Crystal  Space group  Case  Method  Remark  Result  observed
LaLiCdAs2  P3m1  +1.5% biaxial strain in the (0001) plane  r²SCAN  -  hole conductivity effective mass (directional harmonic mean) 0.263 mₑ; energy difference ΔE with respect to the unstrained lattice 3.891 meV atom⁻¹; direction-averaged in-plane stress σ_ip (positive for tension) 1.694 GPa  -
monoclinic C10H4Br2N4S4  P2_1/c, #14  pressurized to 2 GPa  r²SCAN+D3(BJ)  -  hole conductivity effective mass (directional harmonic mean) 1.057 mₑ  -
corundum-type Mg4Ta2O9  P-3c1  at 6 GPa  PBEsol  doubtful  hole conductivity effective mass (directional harmonic mean) 1.262 mₑ  -
Cd6S2Se3Te  Pm  +1.6% uniaxial strain along [001], other dimensions held  GLLB-SC  -  hole conductivity effective mass (directional harmonic mean) 0.309 mₑ  -
orthorhombic Al2Se3  Pna2_1, #33  pressurized to 6 GPa  r²SCAN  -  hole conductivity effective mass (directional harmonic mean) 0.398 mₑ  -
scheelite-type BaMoO4  I41/a  +3% uniaxial strain along [100]  r²SCAN  -  hole conductivity effective mass (directional harmonic mean) 3.087 mₑ; energy difference ΔE with respect to the unstrained lattice 2.272 meV atom⁻¹; σ (uniaxial, tension positive) 1.567 GPa  -
trigonal ordered In0.125Ga0.375Al0.5N  P3m1, #156  +0.75% axial strain in the [0001] direction  EV93  -  hole conductivity effective mass (directional harmonic mean) 0.839 mₑ  -
orthorhombic CsMg2Hg2As3  Pmmm, #47  -  TASK  -  hole conductivity effective mass (directional harmonic mean) 0.449 mₑ  -
In2Ga3P5  Imm2  -  r²SCAN+D4  -  hole conductivity effective mass (directional harmonic mean) 0.249 mₑ  -
ScGaTa2O8  Cm  -  r²SCAN  doubtful  hole conductivity effective mass (directional harmonic mean) 2.803 mₑ  -
monoclinic C2H9N11O8  C2/c, #15  pressurized to 0.5 GPa  LDA  -  hole conductivity effective mass (directional harmonic mean) 5.660 mₑ  -
MgLiCuGeSTe3  P1  -  rSCAN  -  hole conductivity effective mass (directional harmonic mean) 0.466 mₑ  -
COTe  R3m  -  PBEsol+D3(BJ)  -  hole conductivity effective mass (directional harmonic mean) 1.883 mₑ  -
orthorhombic Cs4Au2BiP  Amm2, #38  -  r²SCAN  -  hole conductivity effective mass (directional harmonic mean) 1.059 mₑ  -
h-BN  P6_3/mmc, #194  (0001) in-plane biaxial strain of -4.5%, no out-of-plane cell relaxation  LDA  doubtful  hole conductivity effective mass (directional harmonic mean) 0.869 mₑ  -
triclinic C5H10N10O2  P-1, #2  pressurized to 0.5 GPa  LDA  doubtful  hole conductivity effective mass (directional harmonic mean) 4.796 mₑ  -
cubic Rb2LiRhF6  Fm-3m, #225  -  HSE06  doubtful  hole conductivity effective mass (directional harmonic mean) 6.072 mₑ  -
C6Cl6  P21/c  -  r²SCAN+D3(BJ)  -  hole conductivity effective mass (directional harmonic mean) 1.555 mₑ  -
monoclinic C6H8N8O8  C2/m, #12  pressurized to 3 GPa  LDA  -  hole conductivity effective mass (directional harmonic mean) 1.137 mₑ  -
C6N6O3  P21  +0.75% biaxial strain in the (001) plane  HSE06+D3(BJ)  doubtful  hole conductivity effective mass (directional harmonic mean) 6.130 mₑ  -
C6H6O7  P212121  -  LDA  -  hole conductivity effective mass (directional harmonic mean) 6.914 mₑ  -
tetragonal CsK2AsO4  I-42m, #121  -0.5% axial strain in the [110] direction  r²SCAN  doubtful  hole conductivity effective mass (directional harmonic mean) 3.639 mₑ  -
LiSc2BiO6  R3  -2.25% biaxial strain in the (0001) plane  r²SCAN+rVV10+SOC  -  hole conductivity effective mass (directional harmonic mean) 1.857 mₑ; energy difference ΔE with respect to the unstrained lattice 10.52 meV atom⁻¹; direction-averaged in-plane stress σ_ip (positive for tension) -6.484 GPa  -
rhombohedral Na2InBiI6  R3, #146  (0001) plane strained biaxially by +1%  GLLB-SC  -  hole conductivity effective mass (directional harmonic mean) 0.530 mₑ  -
monoclinic SbNSe  P2_1/c, #14  (001) plane strained biaxially by +1%  optB88-vdW  doubtful  hole conductivity effective mass (directional harmonic mean) 0.303 mₑ  -
monoclinic SbB3N4  Cm, #8  at the lattice parameters of AlB3N4  GFN1-xTB (tight binding)  doubtful: it relaxed to a cell whose proportions differ from the given one's by over 8%  hole conductivity effective mass (directional harmonic mean) 2.152 mₑ; modulus of rigidity (Hill average) 54.78 GPa; aggregate Young's modulus Y (VRH) 143.7 GPa; ν_VRH 0.311  -
rock-salt ZnO  Fm-3m, #225  -1.5% uniaxial deformation along [111], cell otherwise fixed  HSE06  doubtful  hole conductivity effective mass (directional harmonic mean) 0.736 mₑ  unstrained ZnO (wurtzite, P63mc): hole mass = 0.59 m_e (single value)
C3H5I5NNb  Pna21  -  r²SCAN+D3(BJ)  -  hole conductivity effective mass (directional harmonic mean) 3.287 mₑ  -
trigonal BeZn2Se2Te  P3m1, #156  (10-10) plane strained biaxially by +2.25%  r²SCAN  -  hole conductivity effective mass (directional harmonic mean) 0.329 mₑ; energy difference ΔE with respect to the unstrained lattice 8.435 meV atom⁻¹; direction-averaged in-plane stress σ_ip (positive for tension) 2.631 GPa  -
orthorhombic Ga2AlB2N5  Imm2, #44  -  TM  doubtful  hole conductivity effective mass (directional harmonic mean) 0.805 mₑ  -
rhombohedral ordered In0.5Ga0.5Se0.5Te0.5  R3m, #160  -  r²SCAN+D3(BJ)  -  hole conductivity effective mass (directional harmonic mean) 0.185 mₑ; modulus of rigidity (Hill average) 15.41 GPa; aggregate Young's modulus Y (VRH) 38.54 GPa; C11 73.04 GPa; C12 20.43 GPa  -
trigonal CdZn2SeTe2  P3m1, #156  -  LMBJ  -  hole conductivity effective mass (directional harmonic mean) 0.377 mₑ  -